| Formula | Symmetry | Case | Theory | Remark | Effective mass of electrons [m_e] |
|---|---|---|---|---|---|
| Rb₂InGaAs₂O | Cm | at a pressure of 1 GPa | GLLB-SC | - | 0.32 |
| Mg2Al2Se5 | P-3m1 | +3% shear strain between [1-100] and [0001] | r2SCAN | - | 0.21 |
| MgSiCl6 | R-3 | - | r2SCAN | - | 0.78 |
| NaAgI₆ | P1̄ | -0.75% (001) biaxial strain | PBEsol | - | 0.77 |
| InAl₃BN₅ | Cm | - | HSE06 | - | 0.35 |
| CsAgO₂ | Cmcm | - | PBEsol | doubtful | 1.68 |
| InSH | Pm | - | r²SCAN+D4 | - | 0.33 |
| ScAlN2 | C2/m | - | PBEsol | - | 0.34 |